First-principles data

DFT-HSE06 predicts that a (110) film of Zr₂NbAg (about 7 Å thick) has a vacuum work function of 4.1 eV.
DFT-r2SCAN predicts that Zn substituting for Cd (site 3 of 3) in CuCd6InO8 (space group P-42m) (1 in 12) has a lattice parameter a of 5.121 angstrom, a lattice constant c of 9.277 angstrom, an average of the 4 shortest interatomic distances from the doping site of 1.981 angstrom and a change in average atomic volume of -2.193 %.
HLE16 predicts that the (010) surface of RaMg2S3 (space group Immm) (13.0 Å film) has a theoretical Eg (direct) of 3.302 eV.
DFT-r2SCAN gives Sc₃MgO (space group Pm3̄m, cubic) a theoretical energy gap of 0.0 eV.
DFT-r2SCAN predicts that an aluminum substitutional on zinc (AlZn) (4-fold site) in Ba₂Zn₃In₂ (space group C2/m, monoclinic) (1 in 12) has a mean density of states in a window of roughly ±0.4 eV centred on EF of 0.656 states/eV per atom.
vdW-DF-cx gives a (100)-oriented SrVCoP₂ surface (space group I4̄m2, tetragonal) (7.6 Å film) a theoretical energy gap of 0.0 eV.
DFT-r2SCAN gives antiperovskite Ni₃ZnC a lattice parameter a of 3.732 angstrom.
PBEsol+D3(BJ) gives Cs2CaCl2I2 (space group I4/mmm) an E_form of -2.4 eV atom⁻¹.
DFT-HSE06 predicts that a (010)-oriented ordered Cd₀.₇₅Hg₀.₂₅S₀.₇₅Se₀.₂₅ surface (space group Cm, monoclinic) (6.3 Å film) has an E_vac − E_VBM of 6.5 eV.
HSE12 predicts that Ni₃PtO₈ (space group P3̄m1, trigonal) has a theoretical energy gap of 2.5 eV.
r2SCAN+D3(BJ)-ATM gives a germanium substitutional on iodine (GeI) (site 2 of 2) in a sheet of LiInI₄O₁₂ (1 in 8) a net spin magnetisation per cell of 1 Bohr magnetons and a largest atomic spin magnetic moment of 0.375 Bohr magnetons.
DFT-HSE06 gives a neutral hydrogen interstitial (Hᵢ) in WSi₂C₃ (space group P3m1, trigonal) (24-atom cell) a mean density of states in a window of roughly ±0.4 eV centred on EF of 0.178 states/eV per atom.
DFT-PBEsol gives an aluminum substitutional on tin (AlSn) (site 2 of 3) in Sn₃SbBi₃ (space group P1̄, triclinic) (8.33% Al) a mean density of states in a window of roughly ±0.4 eV centred on EF of 0.522 states/eV per atom.
DFT-HSE06 gives a (110)-oriented Co₂GaGe surface (space group Fm3̄m, cubic) (6.1 Å film) a total magnetic moment per atom of 0.7 μB per atom.
DFT-PBEsol predicts that the (100) surface of avogadrite (KBF₄) (8.6 Å film) has a surface energy γ of 0.2 J m-2.
vdW-DF2 predicts that ordered Hf₀.₅Zr₀.₅InN₂ (space group Imma, orthorhombic) has a theoretical energy gap of 0.0 eV.